{"formula": "5-atom indium cluster on the bare (110) surface of rutile TiO2", "case": "most stable three-dimensional or standing geometry", "xc": "r2SCAN+rVV10", "remark": "depends on the slab's thickness", "min. d(In–In), intracluster [Å]": 3.04, "shortest distance to a surface O atom [Å]": 2.13, "net Bader charge of the cluster [e]": 3.50, "Hirshfeld net spin population N↑ − N↓ of the cluster [Bohr magnetons]": 0.0, "metal–support adhesion energy of the whole cluster, with the free cluster held in its adsorbed shape (positive if bound) [eV]": 5.97}
{"formula": "In_4 cluster on uncovered β-Si3N4(0001)", "case": "most stable three-dimensional or standing geometry", "xc": "r2SCAN+rVV10", "remark": "the surface is metastable, as it has a lower form", "min. d(In–In), intracluster [Å]": 2.92, "shortest distance to a surface N atom [Å]": 2.18, "net Bader charge of the cluster [e]": 1.88, "Hirshfeld net spin population N↑ − N↓ of the cluster [Bohr magnetons]": 0.0, "metal–support adhesion energy of the whole cluster, with the free cluster held in its adsorbed shape (positive if bound) [eV]": 7.77}